First-principles data

We ran DFT-r2SCAN on Zr2TiAu (P4/mmm) (+1.6% biaxial strain in the (100) plane) and found that its V/N is 20 Å^3/atom. When Sn2HgPb3Te6 (Amm2, orthorhombic) is calculated with MS-PBEl, the V/N is 33 Å^3/atom. We ran DFT-HSE06 on SrNi3ZnAl (P2/m) and found that its V/N is 16 Å^3/atom. When Zn4CdS3Te2 (R3m, rhombohedral) (+0.75% (11-20) biaxial strain) is calculated with DFT-r2SCAN, the V/N is 24 Å^3/atom.